DFT results

[r²SCAN+rVV10//rev-vdW-DF2] cyclo[CCH2CH2CHCHCH2CH2CH] adsorbed on Si-terminated IrSi(011) (axes b < a < c) (remark: the same calculation in rev-vdW-DF2 missed its lab check): formation energy (against CH4(g) and H2(g)) = 7.70 eV
[scalar-relativistic Hartree-Fock] free pair of neutral niobium and platinum atoms, lowest state found, head-on (180° c.m. scattering), c.m. energies (remark: not checked against measurements; lacks spin-orbit coupling, which matters here): distance of closest approach (at 3 eV) = 1.854 Å, distance of closest approach (at 10 eV) = 1.650 Å, distance of closest approach (at 30 eV) = 1.435 Å, distance of closest approach (at 100 eV) = 1.186 Å
[r2SCAN] Ga-doped wurtzite Al0.75Sc0.25N with Ga on 16.7% of cation sites, film orientation (0001), biaxial strain +2%, one Al28Sc12Ga8N48 SQS, switching path: uniform, via layered hexagonal (remark: the same calculation in r2SCAN+rVV10 missed its lab check; real films switch at far lower fields): intrinsic coercive field from the path's steepest slope (forward) = 22.0 MV/cm, intrinsic coercive field from the path's steepest slope (backward) = 21.5 MV/cm
[DLPNO-CCSD(T)/CBS//B3LYP-D4 plus ωB97M-V/SMD solvation] aqueous In-As scission with HF as the etching species (In(OH)2(H2O)-AsH2 cluster for InAs), extra explicit H2O: 3, etchant: 1 mol/L, path: alternative to lowest found, mechanism: metal binds incoming group first (remark: this method missed its lab check; the metal has fewer neighbors than in many solids, so may react far more easily than its film; the metal may hold too few waters; ωB97M-V's barriers on metals are below measured ones): Gibbs energy barrier at 25 °C (largest rise from the reactants or any minimum reached first) = 107.6 kJ/mol
[r²SCAN+rVV10] (10-10) 180° domain wall in wurtzite Al0.667Sc0.333N, IDB* zigzag wall, one random alloy configuration, 216-site supercell: mean bond length of Al (inside a domain) = 1.909 Å, mean bond length of Sc (inside a domain) = 2.082 Å, mean bond length of Al (at the wall) = 1.904 Å, mean bond length of Sc (at the wall) = 2.102 Å
[ωB97X-D3(BJ)] gaseous [(CuH)2]⁻, doublet, anion of: copper monohydride dimer: least positive Hirshfeld charge on one Cu atom = -0.35 e, most positive Hirshfeld charge on one Cu atom = -0.08 e, least positive Hirshfeld charge on one H atom = -0.33 e, most positive Hirshfeld charge on one H atom = -0.24 e, lowest Hirshfeld spin population on one Cu atom = 0.09, highest Hirshfeld spin population on one Cu atom = 0.86
[ωB97M-V//ωB97X-D3(BJ)] gaseous NiCl2(cod), name: dichloro(1,5-cyclooctadiene)nickel: change in the anion's energy on relaxing from the neutral's geometry = -0.33 eV
[a mean-field microkinetic model on r²SCAN+rVV10//rev-vdW-DF2 (worse than guessing on published processes)] thermal ALD of NiSi2 on Si-terminated NiSi2(111) from NiCp(NO), then Si3H8, doses: 10 Pa for 2 s then 100 Pa for 10 s, with 5 s purges (remark: this model missed its lab check; growth from the precursor alone may be false; the model has no sink for the precursor's carbon, so any that stays limits growth; saturation is unsure, as dense layers rebuild the surface; no growth of NiSi2, with solid Si3N4 favoured; that may be false, as this functional puts deposition too far uphill; not yet steady): net Ni growth per cycle (100 °C) = 0.00 atoms/nm², net Si growth per cycle (100 °C) = 0.020 atoms/nm²
[rev-vdW-DF2] reaction Sc(Me-amd)Cp2* + H* → ScCp2* + HMe-amd* on Al/Sc-terminated Al3Sc(111), HMe-amd: N,N'-dimethylacetamidine, Me-amd: N,N'-dimethylacetamidinate (remark: this method puts whole depositions too far uphill): reaction energy (each species adsorbed separately) = 0.05 eV
[r²SCAN+rVV10] shorted KNbO3-based FeCAP (P4mm phase, (001) orientation) with Ir(001) electrodes, 17 cation planes thick, ending in NbO2, fcc Ir strained to fit the film, abrupt single-domain model, planes counted from the interface that the polarization points away from (remark: not checked against measurements): out-of-plane polar cation-anion offset in cation plane 13 = 0.10 Å, out-of-plane polar cation-anion offset in cation plane 14 = 0.05 Å, out-of-plane polar cation-anion offset in cation plane 15 = 0.07 Å, out-of-plane polar cation-anion offset in cation plane 16 = -0.01 Å, out-of-plane polar cation-anion offset in cation plane 17 = 0.12 Å
[ωB97M-V/SMD//B3LYP-D4] aqueous cleavage of the Ti-N bond of Ti(OH)3-NHTi(OH)3 (a cluster model of the oxidised surface of a nitride of Ti) by HO2⁻ (keeping its O-O bond), with 3 extra explicit water molecules and 1 M etchant, route where the new group first attaches to the metal (remark: this method missed its lab check; includes the metal's uptake of water; the metal may hold too few waters; forms with a further bridge, which can be much lower, were left out): electronic energy of the reactant complex relative to the separated reactants = -136.3 kJ/mol, electronic energy of the first transition state relative to the separated reactants (Ti-O forms) = -114.0 kJ/mol, electronic energy of the first intermediate relative to the separated reactants (with the bond whole and a new group other than water on the metal) = -133.9 kJ/mol, electronic energy of the second transition state relative to the separated reactants (2 H transfers) = -106.0 kJ/mol, electronic energy of the second intermediate relative to the separated reactants (with the bond whole and a new group other than water on the metal) = -142.1 kJ/mol, electronic energy of the third transition state relative to the separated reactants (Ti-N breaks) = -118.1 kJ/mol
[HSE06 on r²SCAN+rVV10 geometries] antiparallel MoSe2-on-WSe2 heterobilayer with AbA BaB stacking, bottom-to-top site notation, anions capitalized, strained to a shared in-plane lattice, under an external field D/ε0 along the layer normal, positive from bottom to top, ions frozen (remark: not checked against measurements): out-of-plane electronic polarizability per area over ε0 (slope of the potential step against the field) = 11.02 Å
[r²SCAN+rVV10] OSG (SiCOH) with two methyl groups per three Si atoms (modeled as Si27C18O45H54), reaction Si-CH3 + H2S → Si-SH + CH4 of one molecule with one Si-CH3 bond, attack on Si bonded to 3 O and 1 C, cleaving one 1.84 Å bond to C that carries 3 H and 1 Si, at 109°, 112° and 112° to that bond, site chosen for low TS energy (remark: not checked against measurements; the glass is a bond-switching model): energy of the molecule beside the bond before it reacts (relative to the free gas and the empty glass) = -0.26 eV
[RPBE//rev-vdW-DF2] atomic O adsorbed on Ir(211) precovered with 7.7 O per nm², 1.82 nm² cell (remark: the same calculation in rev-vdW-DF2 missed its lab check on clean surfaces): formation energy (against H2O(g) and H2(g)) = 1.52 eV
[r²SCAN+rVV10] parallel-aligned WSe2 bilayer undergoing in-plane interlayer translation from AbA BcB to AbA CaC registry, biaxial strain of +2%, stacking sequence read from the bottom up, capital letters denote anions (remark: not checked against measurements): peak interlayer shear stress = 416 MPa, 2D elastic constant C11 of one layer = 114.7 N/m, 2D elastic constant C12 of one layer = 23.4 N/m
[HSE06 ΔSCF on r²SCAN geometries] amorphous InGaZnO_x (In/Ga/Zn molar ratio 10/1/1), In atom (neighbours O at 2.10, 2.14, 2.18 and 2.27 Å; H at 1.90 Å; nearest metal In at 3.27 Å; 1.9 Å from the defect) at an O vacancy holding one H (charge +1; as H on metal; the missing O was bonded to 3 In; nearest metals In at 2.1 Å, In at 2.2 Å, In at 2.3 Å, In at 3.5 Å and In at 3.8 Å) (remark: not checked against measurements; a learned potential made the glass; without the cell's charged background, about 0.2 eV higher per unit of positive charge): core-level In 3d binding-energy shift (relative to its element's mean in the defect-free film) = 0.47 eV